{"formula": "TiGaAlGe", "sg": "P4/nmm", "case": "(112) surface", "xc": "DFT (LDA)", "work function [eV]": 4.52}
{"formula": "(0001)-oriented Hg₂Hf₃N₂ surface", "sg": "R3̄m, rhombohedral", "xc": "DFT-r2SCAN", "work function [eV]": 4.52}
{"formula": "W2MoN3", "sg": "P4/mmm", "case": "(221) surface", "xc": "DFT-r2SCAN", "surface energy [J/m2]": 2.47}
{"formula": "TcTi₁₅Pb₇KO₄₀", "sg": "Cm, monoclinic", "xc": "r²SCANh", "calculated band gap [eV]": 2.28}
{"formula": "Y5W4Mo2O26", "sg": "P-1", "xc": "r²SCAN+U", "bulk modulus [GPa]": 59}
{"formula": "Ni₄ScLa", "sg": "F4̄3m, cubic", "xc": "DFT-r2SCAN", "density [g/cm³]": 7.80, "cohesive energy [eV/atom]": 4.75, "states at Fermi level [per eV per atom]": 0.38}
{"formula": "monoclinic fergusonite-type holmium niobate", "case": "W on the Nb site", "xc": "the study of a defect in HSE06 (with r²SCAN's lattice and size correction)", "remark": "4f levels left out", "defect's acceptor level by HSE06, above the valence-band top [eV]": 4.63, "defect's deepest level by HSE06, from the nearer band edge [eV]": 1.48, "dopant donor level below the conduction-band bottom, by HSE06 [eV]": 1.48}
{"formula": "Zn₅Te₄S", "sg": "R3m, rhombohedral", "xc": "HSEsol", "net magnetic moment [μB/atom]": 0.00}
{"formula": "barium iridate (BaIrO₃)", "sg": "P6₃cm, hexagonal", "xc": "DFT-r2SCAN", "elongation of the equilibrium shape": 2.36, "flatness of the equilibrium shape": 1, "share of the equilibrium shape on its main form of face [%]": 70, "mean surface energy of the equilibrium shape [J/m²]": 0.71, "formation energy of a 5 nm particle [eV per atom]": -1.733, "sphericity of the equilibrium shape": 0.85}
{"formula": "(101̄0)-oriented NiAs-type platinum monobismuthide surface", "sg": "P6₃/mmc, hexagonal", "xc": "RPBE", "adsorption energy of H by RPBE [eV]": -0.32}
{"formula": "Co₈Fe₃Si₅", "sg": "Pm3̄m, cubic", "xc": "DFT-r2SCAN", "formation energy [eV/atom]": -0.40}
{"formula": "SnCaK₂O₄", "sg": "I4̄, tetragonal", "xc": "DFT-HSE06", "calculated band gap [eV]": 4.38}